Calculated properties

| Compound | Case | Method | Remark | Result |
|---|---|---|---|---|
| surface reaction (CH3)2NNH2_ads → N(CH3)2_ads + NH2_ads on Mo(110) with a Cl precoverage of 8.0 × 10¹⁴ atoms/cm² | lateral cell area: 1.12 nm² | rev-vdW-DF2 | this method missed its lab check on clean surfaces' barriers; the layer rearranges into a higher form than its reference, and a lower one may exist; the barrier may be too high, as the path starts above the reactants' lowest state | forward barrier Ea,fwd, referenced to the adsorbed reactant 0.84 eV |
| indium monoantimonide-I | Ag_In | DD-RSH-CAM | a further charge may be stable; this method missed its lab check | most positive thermodynamically stable charge state 0.00 e |